Computed values

N substituting for O near the SiO2/Al0.25Ga0.75N interfaces on both polar faces, 2.5 Å into the amorphous SiO2 from interface 2, the N face, (000-1), of Al0.25Ga0.75N against SiO2, at a site bonded to 2 Si | HSE06 (remark: one site in one model; this method missed its lab check; includes rebonding) | vertical transition level relative to the valence band maximum of Al0.25Ga0.75N, q = 0 → +1: 0.01 eV | structural relaxation energy after vertical charging, q = 0 to q = +1: 1.37 eV | offset ΔQ of the potential energy minima in the configuration coordinate diagram, +1/0: 9.7 amu^½ Å
the gas-phase protolysis WF3I3 + HI → WF2I4 + HF | ωB97M-V//ωB97X-D3(BJ) | Eckart κ(T) for the highest transition state at T = 100 °C: 1.4 | Eckart κ(T) for the highest transition state at T = 200 °C: 1.2 | Eckart κ(T) for the highest transition state at T = 300 °C: 1.1 | Eckart κ(T) for the highest transition state at T = 400 °C: 1.1